Computed values

InAl3P3As [Pmm2] (at 4.5 GPa) was studied in DFT-HSE06, where its calculated direct band gap equals 2.225 eV.